Calculated properties

Within r2SCAN meta-GGA, CdSiO3 [Imm2] (on the lattice of ZnSiO3) is found to have a conduction-band effective mass of 0.39 m_0.